When a Ga atom (neighbours O at 1.85, 1.85, 1.86 and 1.88 Å; nearest metal Zn at 3.01 Å; 3.12 Å from the defect) at interstitial H (charge 0; as H on metal; nearest metals Zn at 1.7 Å, Zn at 1.9 Å, Ga at 3.1 Å, Zn at 3.4 Å and Ga at 3.6 Å) in amorphous gallium-zinc oxide (1:1 Ga:Zn) is calculated with LAK on r2SCAN geometries (remark: a learned potential made the glass; the structure isn't a minimum in HSE06; this form is never the stable one in HSE06), the Ns↑ − Ns↓ in the atom's PAW sphere is -0.003 electrons, the spin-up minus spin-down p occupancy of the atom's PAW sphere is -0.004 electrons and the nd↑ − nd↓ in the atom's PAW sphere is 0.001 electrons. We ran DFT (LDA) on boron-doped wurtzite Al₀.₆₇Sc₀.₃₃N (8.33% of cation sites) ((0001) film, 0% biaxial strain, one Al₂₈Sc₁₆B₄N₄₈ SQS, lowest-barrier unconstrained switching path found, 48 f.u.) (remark: not checked against measurements) and found that its barrier height for polarization switching is 50.8 meV per formula unit. When the reaction [S]* + Mo(CO)6 → [S]Mo(CO)5* + CO at a full inhibitor layer of benzenethiol (bound by PhSH → C6H5* + S* + ½ H2; 2.0 per nm²) on bare W(110) (1.48 nm² cell) is calculated with rev-vdW-DF2//r2SCAN+rVV10 (remark: not checked against measurements), the ΔE_rxn (separated reactants → adsorbed products) is -1.20 eV and the reaction energy including product desorption, relative to the separated reactants is 0.45 eV. We ran r2SCAN+rVV10 on polar orthorhombic (Pca21) Hf0.5Zr0.5O2 with Gd on 6.25% of the cation sites and compensating vacancies on 1.56% of the O sites (stress-free, one quasi-random Hf15Zr15Gd2O63 cell, uniform polarization reversal through the tetragonal structure) (remark: the tetragonal structure is distorted) and found that its mean anion displacement between the two polarization states, relative to the cations is 0.535 Å and its effective anion charge averaged over the switching path is -1.96 e. We ran r2SCAN+rVV10 on a substrate-free Hf₀.₅Zr₀.₅O₂ film with a thickness of 7 cation layers, cut parallel to the (001) plane of the polar Pca21 crystal (polar c axis, alternating Hf/Zr layers, bare surfaces named for the polarization before relaxation) (remark: not checked against measurements; the film left that phase as it relaxed, and what it became depends on the search) and found that its surface excess energy per unit area relative to the parent crystal, averaged over both sides is 1.970 J/m², its excess energy over the monoclinic bulk crystal (space group P21/c) is 503.8 meV per cation and its vacuum level of the positively polarized surface relative to the negatively polarized surface is 0.09 eV. When randomly placed Si vacancies in NiSi₂ (nickel disilicide) (space group Fm3̄m) (5.8 defects per 100 lattice sites, i.e. 9% of the Si sublattice) is calculated with DFT (PBEsol), the r.m.s. atomic displacement √⟨u²⟩ relative to the lattice sites is 0.06 Å and the largest principal strain against the perfect crystal at equal volume (in any cell, uncertain by up to 2 points) is 0.4 %. When Te on Se's site in free-standing monolayer 1T-PtSe2 is calculated with dielectric-dependent range-separated hybrid r2SCAN, the most stable charge state for EF at midgap is 0.00 e and the sole stable charge state is 0.00 e. We ran r2SCAN-D4//ωB97X-D3(BJ) on the gas-phase dissociative ionization e⁻ + CoCl2(SMe2) → CoCl(SMe2)⁺ + Cl + 2 e⁻ (remark: not checked against measurements) and found that its thermochemical threshold at 0 K is 10.96 eV. When Nb on Ir's site at the coherent twin boundary on (111) in Ir (iridium) (space group Fm3̄m) is calculated with DFT (r2SCAN) (remark: not checked against measurements; the reference site may not be converged), the ΔE_seg (site adjacent to the fault plane, nearest position, negative = segregation favored) is -0.116 eV and the E_seg at the most stable site near the fault, negative for binding is -0.174 eV. We ran BEEF-vdW on rescaled rev-vdW-DF2 geometries on the PtSi(011) slab with one As atom substituted at the Pt site 1.0 Å below its Si-terminated surface (unit cell with b < a < c, As leaves the site during geometry optimization) (remark: the same calculation in rev-vdW-DF2 missed its lab check on pure metals) and found that its substitutional incorporation energy (As source: gaseous AsH₃ minus 3/2 H₂, Pt sink: crystalline Pt) is 0.65 eV and its segregation energy relative to the equivalent site 4.0 Å below the surface (negative if this site is favored) is -1.73 eV. We ran ωB97M-V/C-PCM//B3LYP-D4 on the aqueous cleavage of the Si-H bond of Si(OSiH3)(SiH3)(OH)-H (a cluster model of silicon with oxygen) by OH⁻ (microsolvated by 3 extra waters, 1 mol/L etchant, associative route) (remark: this method missed its lab check) and found that its Gibbs energy of activation at 25 °C taken as the largest increase from the reactants or any preceding minimum is 40.0 kJ/mol and its log₁₀(k_TST/s⁻¹) per bond (25 °C, [etchant] = 1 M) is 5.8. When the aqueous complexation reaction [Ru(NH₃)₅(H₂O)]2+ + NH₃ = [Ru(NH₃)₆]2+ + H₂O is calculated with DLPNO-CCSD(T)/CBS//B3LYP-D4 plus ωB97M-V/SMD solvation with no outer waters (remark: the same calculation in ωB97M-V/SMD missed its lab check; the method's mean absolute error on like measurements is 9.5 log units), the lg K for complex formation at 25 °C is 6.8.